First-principles data

We ran PBE on 4H-ZnS (P63mc (form 2) before relaxation) and found that its ΔE relative to P63mc (form 1) is 0.67 meV atom⁻¹. When 2H-SiC (wurtzite-type initial configuration) is calculated with PBE, the ΔE relative to P63mc (form 1) is 3.52 meV atom⁻¹.